We ran HISS on a (010)-oriented surface of orthorhombic Pd$_4$Au$_3$ [Immm] (film thickness 7.9 Å) and found that its computed band gap is 0.00 eV.
We ran DFT (PBEsol) on monoclinic Ag$_2$Zn$_3$Ga$_2$ [C2/m] (remark: doubtful: it relaxed to a cell whose proportions differ from the given one's by over 8%) and found that its volume is 15.7 Å³ per atom.
We ran DFT (PBEsol) on a (11$\bar{2}$0)-oriented surface of rhombohedral CuSiAsS [R3m] (film thickness 7.5 Å) and found that its surface energy is 0.62 J/m².
We ran HSEsol on the (11-20) surface of HgGa4Sb4Te [R3m] (8.7 Å film) and found that its ionization potential is 5.06 eV.
We ran MS2 on the (11-20) surface of PbSnTe2 [R3m] (4.4 Å film) and found that its electron affinity is 4.06 eV.
We ran r2SCAN+SOC on a Pt$_{\mathrm{Ag}}$ center in tetragonal Ca$_2$IrAgC [P4/mmm] (1/6 substitution) and found that its density of states within about 0.4 eV of the Fermi level is 0.349 states/eV per atom.
When tetragonal Ag$_2$HgGeSe$_4$ [I$\bar{4}$2m] is calculated with optPBE-vdW (remark: doubtful: it includes the strain energy of another functional's geometry), the formation energy is -0.15 eV per atom.
We ran r2SCAN+rVV10 on a (010)-oriented surface of pucherite (bismuth vanadate) (film thickness 17.8 Å) and found that its surface energy is 0.51 J/m².
We ran HSE06 hybrid DFT on a (100)-oriented surface of tetragonal Na$_2$TlPO$_4$ [I$\bar{4}$2m] (film thickness 8.4 Å) and found that its computed band gap is 3.20 eV.
When a Sc$_{\mathrm{Y}}$ center in rhombohedral Mg$_3$Y$_2$Cu [R$\bar{3}$m] (1/8 substitution) is calculated with r2SCAN+SOC, the substitution energy is 0.26 eV.
We ran r2SCAN+D3(BJ) on a two-dimensional crystal of monoclinic In$_2$Ga$_6$Se$_7$S [Cm] (1-layer slab) and found that its cleavage energy is 0.26 J/m².
We ran r2SCAN meta-GGA on H substituting for O in SrIn2O4 [Fd-3m] (1 in 16) and found that its lattice constant a is 9.518 Å, its mean distance from the doped site to its 4 nearest neighbours is 2.324 Å and its change in volume per atom is 1.502 %.